| compound | symmetry | case | functional | remark | ionization energy [eV] |
|---|---|---|---|---|---|
| WMoO₆ | Pm, No. 6 | 2D form, 1-layer-thick film | rVV10 | doubtful | 8.2 |
| (112̄0) rhombohedral lanthanum aluminate surface | - | thickness t = 10.7 Å | r²SCAN+D4 | - | 6.4 |
| InTe | I4/mcm | (101) surface, 8.1 Å film | HSEsol | - | 4.6 |
| (110) Na₂HgO₂ surface | I4/mmm, No. 139 | thickness t = 9.8 Å | DFT-PBE | - | 4.8 |
| (110) 3C-silicon carbide surface | F4̄3m, No. 216 | 15.4 Å thick hydrogen-passivated film | DFT-PBEsol | - | 5.1 |
| 3R-MoSSe | - | 2D form, number of layers: 2 | PBE+D3(BJ) | doubtful | 5.9 |
| (101̄0) Cs₂MgCdBr₆ surface | P3̄m1, No. 164 | thickness t = 6.6 Å | DFT-r2SCAN | - | 6.1 |
| (100) TaNbO₅ surface | Pmn2₁, No. 31 | thickness t = 5.7 Å | DFT (LDA) | - | 6.4 |
| AlNbO4 | Pbcn | (010) surface, 16.9 Å film | DFT-HSE06 | - | 7.9 |
| (101̄0) wurtzite aluminum phosphide surface | - | thickness t = 10.0 Å | PBE+D3 | - | 5.7 |
| W₃S₄Se₂ | Cm, No. 8 | 2D form, number of layers: 4 | HSE06+D3(BJ) | doubtful | 4.1 |
| VMo₂ReS₈ | - | 2D form | rev-vdW-DF2 | - | 5.9 |